Simulation summary

crystal  functional  remark  thermochemical threshold Eth(0 K) [eV]
gas-phase dissociative electron attachment e⁻ + Sb(vinyl)Cl2 → Sb(vinyl)Cl⁻ + Cl  B2GP-PLYP-D3(BJ)//ωB97X-D3(BJ)  not checked against measurements  1.75
gas-phase dissociative electron attachment e⁻ + Mo(allyl)(CO)2 → Mo(CO)2⁻ + allyl  B2GP-PLYP-D3(BJ)//ωB97X-D3(BJ)  not checked against measurements; a ground state's spin is unsure  1.78
gas-phase dissociative ionization e⁻ + GeCl2(NMe3) → GeCl(NMe3)⁺ + Cl + 2 e⁻  ωB97M-V//ωB97X-D3(BJ)  not checked against measurements  10.13
dissociative ionization of gaseous AgCl(PH₃) by electron impact to give AgCl + PH₃⁺ + 2 e⁻  B2GP-PLYP-D3(BJ)//ωB97X-D3(BJ)  not checked against measurements  11.11